Computed values

| crystal | symmetry | theory | computed E_gap [eV] | measured |
|---|---|---|---|---|
| RhPt3 | I4/mmm | optB88-vdW | 0.00 | - |
| tetragonal PtO | - | B1WC | 0.74 | PtO (phase not stated): band gap = 1.3 eV (anodic passive film on the metal) |
| Nb2O5 | C2/m | HSE12s | 4.24 | Nb2O5 (amorphous): band gap = 3.4 eV |
| MgScHf | P3m1 | hybrid DFT (HSE06) | 0.00 | - |